1. SrCaNi10 (Pmmm): r2SCAN with spin–orbit coupling magnetocrystalline anisotropy constant 0.91 MJ/m³, anisotropy energy E$_{ani}$ 0.094 meV per magnetic atom, anisotropy field B$_a$ 6.5 T, magnetic hardness parameter √(K/(μ₀M_s²)) 3.03, upper bound on (BH)_max 25 kJ/m³
2. V2Au (C2/m), 197Au Mössbauer spectrum: r2SCAN quadrupole splitting ΔE$_Q$ of Au 1.94 mm/s, electric field gradient V$_{zz}$ at Au 17.5 ×10²¹ V/m², EFG asymmetry parameter η at the Au site 0.53
3. Bi2MnCrO6 (P1): r2SCAN with spin–orbit coupling orbital contribution to the Mn magnetic moment with spins oriented along [0.57 0.54 1] -0.023 μB, orbital contribution to the Cr magnetic moment with spins oriented along [0.57 0.54 1] -0.029 μB, orbital contribution to the Mn magnetic moment with spins oriented along [1 −0.78 −0.10] -0.004 μB, orbital contribution to the Cr magnetic moment with spins oriented along [1 −0.78 −0.10] -0.029 μB
4. SrFe$_2$O$_4$ (P2$_1$/m): r2SCAN Curie-Weiss temperature θ$_{CW}$ -444 K
5. BaV$_2$TeO$_8$ (P2$_1$/c), point defect Mo$_{V}$, Wyckoff position 4e at (0.49, 0.16, 0.41): r2SCAN with HSE06 band edges ΔE$_b$ (classical, nonradiative hole capture, q = 0) 0.54 eV
6. Fm-3m LaTe(100) on I-43d Bi4Ge3O12(100): r2SCAN+rVV10 with HSE06 band edges (remark: this method failed a lab check: a barrier's change between two metals on one substrate) electron Schottky barrier 0.39 eV
7. Fr$_2$LiEuI$_6$ (Fm$\bar{3}$m): r2SCAN+U Curie temperature (Tc) 5.0 K, T$_{MF}$ 7.2 K, Curie-Weiss temperature θ$_{CW}$ 7.2 K, bandwidth of the spin-wave dispersion 0.89 meV
8. Co(CO$_3$)(O$_2$) (P1): r2SCAN+U+rVV10 in-plane electron mass 9.7 m₀, electron density-of-states effective mass 9.8 m₀, CB effective density of states at 300 K 7.7e+20 cm^-3, energy separation to the next conduction band of the same spin 0.03 eV, energy offset to the CBM of the other spin channel 1.67 eV, valence-band hole effective mass 3.7 m₀